compound, space group, theory, result
AgCu3F7, C2/m, r²SCAN+U, average QTAIM charge of Ag 0.82 e; average QTAIM charge of Cu 1.44 e; average QTAIM charge of F -0.73 e
Ba2Mg2Sb2O, P63/mmc, r²SCAN+rVV10, average QTAIM charge of Ba 1.36 e; average QTAIM charge of Mg 1.58 e; average QTAIM charge of Sb -2.12 e; average QTAIM charge of O -1.65 e